DFT results

| Formula | Case | Functional | Total spin population on the C atoms [electrons] | Total spin population on the O atoms [electrons] | Total spin population on the Si atoms [electrons] | Total spin population on the Ti atoms [electrons] |
|---|---|---|---|---|---|---|
| 4H-carborundum | oxygen–titanium defect pair (O_i–Ti_Si), 4H polytype, charge +1, spin 1/2, on the quasi-cubic site of Si, about Cs symmetry | DD-PBE0 on HSE06 geometries | 0.73 | 0.07 | 0.07 | 0.14 |